## InAuAsCl in Pmn2₁
PBE results
E_f: -0.18 eV atom⁻¹

## ZnCdSb₃I in Cc
PET-MAD-S 1.6+D3(BJ) (machine-learned potential) results
E_f: -0.25 eV atom⁻¹

## Nb₄CaSrBa₂O₁₂ in I4/mmm
MS2 results
remark: doubtful: it includes the strain energy of another functional's geometry
E_f: -3.00 eV atom⁻¹

## PbAu₂PSb in Amm2
PET-OMAD-S (machine-learned potential) results
E_f: 0.07 eV atom⁻¹

## Ba2ZrRuO6 in Fm-3m
PBE results
remark: doubtful: it includes the strain energy of another functional's geometry
E_f: -2.53 eV atom⁻¹

## NaAgBi2O6 in R3
PW91 results
E_f: -0.83 eV atom⁻¹

## InSb₃Se₂Te₄ in Pm
r²SCAN+D4 results
remark: doubtful: it includes the strain energy of another functional's geometry
E_f: -0.24 eV atom⁻¹

## InGa4As5 in I-4
PET-OMat-S+D3(BJ) (machine-learned potential) results
E_f: -0.26 eV atom⁻¹